Computed values

formula; symmetry; system; functional; remark; result
cubic NiGa(110); Pm-3m; 16.3 Å thick slab, relaxed (1×1) surface cell, cleaved between planes 2.03 Å apart, both surfaces terminated by Ni and Ga, Ni atom 2.23 Å below the topmost atom; r2SCAN; -; "outward displacement from the bulk site -0.05 Å; lateral displacement from the bulk site 0.00 Å; Bader charge -0.33 e; shortest Ni-Ga distance 2.465 Å"
hexagonal AuSn(10-10); P63/mmc; NiAs-type structure, 18.9 Å slab, relaxed in the 1×1 cell, cut between atomic planes 1.26 Å apart, with Sn outermost on both sides, for the Au atom 1.18 Å below the outermost atom; r2SCAN; -; "outward displacement from the bulk site -0.13 Å; lateral displacement from the bulk site 0.00 Å; Bader charge -0.66 e; shortest Au-Sn distance 2.793 Å"
hexagonal Sc(01-12); P63/mmc; 15.4 Å thick slab, relaxed (1×1) surface, cleaved between atomic layers 1.29 Å apart, Sc atom 2.31 Å below the topmost atom; r2SCAN; a lower, probably false magnetic state was set aside; "outward displacement from the bulk site 0.07 Å; lateral displacement from the bulk site 0.01 Å; shortest Sc-Sc distance 3.103 Å"
cubic BP(111); F-43m; P termination, B site 0.55 Å deeper than the outermost atom, 18.3 Å slab with B-terminated back face, cleaved at a 1.96 Å interplanar gap, geometry optimized with 1×1 periodicity; r2SCAN; may depend on the slab's thickness; "outward displacement from the bulk site 0.02 Å; lateral displacement from the bulk site 0.00 Å; Bader charge 0.54 e; shortest B-P distance 1.93 Å; atomic magnetic moment 0.00 μB"
cubic TiN; Fm-3m; type A step edge (close-packed, square-microfaceted) on the titanium-terminated (111) face, one-layer step without reconstruction, taken from a (223) vicinal with 12.0 Å terraces, most stable PBEsol edge at the centre of the chemical potential window, lowest coordination at N (CN 3), 1.3 more N per period along the step than bulk and terraces account for, reported for the N atom of CN 5, counting neighbours out to 2.53 Å; PBEsol; -; "outward displacement from the bulk site (normal to the vicinal surface) 0.05 Å; mean change in its bond lengths from the bulk -2.0 %"
cubic Al; Fm-3m; kink on the close-packed B-type step (triangular microfacet) on the (111) surface, Al atom with coordination number 6 (cutoff 3.41 Å) on the unreconstructed (17 19 9) vicinal surface, kink spacing 12.8 Å, terrace width 8.2 Å; PBEsol; -; "outward displacement from the bulk site (normal to the vicinal surface) -0.09 Å; mean change in its bond lengths from the bulk -2.5 %"
hexagonal AlN(10-11); P63mc; wurtzite phase, slab thickness 18.9 Å, relaxed (1×1), cut between atomic layers spaced 0.39 Å, both faces ending in Al, for the Al atom lying 1.85 Å deeper than the outermost atom of one face; r2SCAN; may depend on the slab's thickness; "outward displacement from the bulk site 0.17 Å; lateral displacement from the bulk site 0.02 Å; Bader charge 2.42 e; shortest Al-N distance 1.904 Å; atomic magnetic moment 0.00 μB"
TiC; Fm-3m; (210) surface, 15.5 Å slab, relaxed in the 1×1 cell, cut between atomic planes 0.97 Å apart, with Ti and C outermost on both sides, for the outermost C atom; r2SCAN; may depend on the slab's thickness; "outward displacement from the bulk site -0.04 Å; lateral displacement from the bulk site 0.14 Å; Bader charge -1.63 e; shortest C-Ti distance 2.013 Å"
Ni3Si; Pm-3m; (111) surface, L12 structure, 16.0 Å slab, relaxed in the 1×1 cell, cut between atomic planes 2.00 Å apart, with Ni and Si outermost on both sides, for the Ni atom 0.02 Å below the outermost atom; r2SCAN; r2SCAN probably overstates the clean faces' magnetism; "outward displacement from the bulk site -0.02 Å; lateral displacement from the bulk site 0.01 Å; Bader charge -0.13 e; shortest Ni-Si distance 2.407 Å; atomic magnetic moment 0.26 μB"
hexagonal ZnS(0001); P63mc; wurtzite, 18.8 Å thick slab, relaxed (1×1), cut between atomic planes separated by 2.34 Å, Zn-terminated on one face and S-terminated on the other, outermost S of the S-terminated face; r2SCAN; may depend on the slab's thickness; "outward displacement from the bulk site 0.05 Å; lateral displacement from the bulk site 0.00 Å; Bader charge -0.77 e; shortest S-Zn distance 2.32 Å"
cubic CdSe(111); F-43m; Se atom 0.61 Å below the topmost atom on the Cd-terminated face of a relaxed 21.2 Å thick (1×1) slab, opposite face Se-terminated, cleaved between planes 2.65 Å apart; r2SCAN; may depend on the slab's thickness; "outward displacement from the bulk site 0.12 Å; lateral displacement from the bulk site 0.00 Å; Bader charge -0.77 e; shortest Se-Cd distance 2.575 Å"
orthorhombic TiSi2(011); Cmcm; C49 structure, axes a < c < b, 15.5 Å slab, relaxed in the 1×1 cell, a corrugated cut whose sides interlock by 0.40 Å, with Si outermost on both sides, for the Si atom 1.03 Å below the outermost atom; r2SCAN; -; "outward displacement from the bulk site 0.03 Å; lateral displacement from the bulk site 0.09 Å; Bader charge -0.41 e; shortest Si-Si distance 2.436 Å"